In-doped polar orthorhombic ZrO2 (Pca2₁) with In on 6.25% of cation sites and charge-compensating vacancies on 1.56% of O sites, (111)-oriented film at -2% biaxial strain, single Zr30In2O63 special quasirandom structure; r²SCAN+rVV10 (remark: not checked against measurements); direction-averaged clamped-strain static permittivity 23.9; out-of-plane static dielectric constant at fixed strain 25.0; mean high-frequency relative permittivity 5.00; long-axis (a) static dielectric constant, strain-clamped 19.9; static dielectric tensor component ε_22 at constant strain 24.3; clamped static relative permittivity along the polar axis c 27.5
added Ru atom in a-Ni50Zr50, largest interstitial voids as initial sites, relaxed, arithmetic mean over sites; r2SCAN (remark: a learned potential made the glass); electrons lost by Ru at the lowest-barrier hop's transition state (Bader analysis) -1.38 e; Bader volume of Ru at the transition state of the easiest hop 21.2 Å³; magnetic moment of Ru at the saddle point of the jump with the lowest migration barrier 0.0 μB; d_min(Ru–X), X = any atom, at the lowest-energy-barrier saddle point 2.42 angstrom
Li/Ti co-substituted wurtzite AlN with cation-site fractions of 4.17% Li and 8.33% Ti, zero pressure, one Al42Ti4Li2N48 SQS, single-domain state; PBEsol (remark: not checked against measurements); piezoelectric tensor component e33 1.74 C/m2; piezoelectric tensor component e31 -0.61 C/m2; piezoelectric tensor component e15 -0.29 C/m2; substrate-clamped piezoelectric coefficient (e31,f) -1.27 C/m2
m-zirconia, copper atom occupying a zirconium lattice site (Cu_Zr), charge 0, spin 1/2, about C1 symmetry, nucleus: Zr with 7 O at 2.08 to 2.18 Å, 2.08 Å from the atom with the most spin; r²SCAN on HSE06 geometries; spin density integrated over the atom's Voronoi cell -0.019 electrons
Hf substituting for one Sc atom at a depth of 4.9 Å in Al/Sc-terminated Al3Sc(111); BEEF-vdW on rescaled rev-vdW-DF2 geometries (remark: the same calculation in rev-vdW-DF2 missed its lab check on pure metals); ΔE_sub (Hf from Hf(s), Sc to Sc(s)) 0.14 eV
gas-phase dissociation Si(NMe2)2(NEtMe)⁻ → Si(NMe2)(NEtMe) + NMe2⁻; ωB97M-V//ωB97X-D3(BJ) (remark: not checked against measurements); ΔE_diss(0 K) 2.56 eV
amorphous multicomponent oxide with In, Ga and Zn cations in a mole ratio of 1:4:1, 13 non-hydroxyl O atoms (those within 4 Å of the defect) at interstitial H (charge +1; as a hydroxyl; nearest metals In at 2.5 Å, In at 2.7 Å, Ga at 3.0 Å, In at 3.2 Å and In at 3.3 Å); r2SCAN (remark: not checked against measurements; a learned potential made the glass; without the cell's charged background, about 0.2 eV higher per unit of positive charge); mean initial-state ΔE_B(O 1s) relative to the same atoms with no defect 0.15 eV
the aqueous cleavage of the Ge-H bond of Ge(GeH3)F2-H (a cluster model of germanium) by F⁻, 3 further explicit waters, etchant at 1 mol/L, associative path; r²SCAN-D4/SMD//B3LYP-D4 (remark: this method missed its lab check; the change with temperature is unreliable; ωB97M-V's barriers for Ge and SiGe are far above those from measured etch rates); lg(k/s⁻¹) per bond from Eyring theory at 80 °C and c(etchant) = 1 mol/L -4.9